DFT results

Ca2OPo (space group P4/nmm) / DFT-PBEsol / electron effective mass: 0.31 m0
ordered Ga0.5Al0.5N (space group #156) / GLLB-SC / electron effective mass: 0.25 m0
Br5 Cs2 Ni1 (space group #107) / DFT-PBEsol (remark: doubtful: the gap is so narrow that the bands may be inverted) / electron effective mass: 1.27 m0
barium metatantalate (space group #12) / vdW-DF2 / electron effective mass: 1.22 m0
ordered Mg0.4Zn0.6Se0.6S0.4 (space group #8) / DFT (LDA) / electron effective mass: 0.15 m0
rubidium dibromoiodide (space group #194) / DFT-PBEsol / electron effective mass: 0.82 m0
In1 P1 Si1 (space group #160) / EV93 / electron effective mass: 0.20 m0
lead thiosilicate (space group #40) / GLLB-SC / electron effective mass: 1.07 m0
ordered Mg0.2Zn0.8Se (space group #82) / DFT-PBEsol / electron effective mass: 0.11 m0
SrWS4 (space group I41/a) / DFT-PBEsol / electron effective mass: 0.87 m0
gallium tantalate (space group #109) / HLE17 / electron effective mass: 1.11 m0
Cs1 Na1 Te1 (space group #187) / vdW-DF3-opt1 / electron effective mass: 0.23 m0